{"formula": "Al3PS3", "sg": "Pc, monoclinic", "xc": "PBEsol's harmonic phonons", "zero-point renormalization of the band gap at fixed lattice parameters [meV]": -185, "vibrational correction to Eg at 300 K and fixed lattice constants [meV]": -338}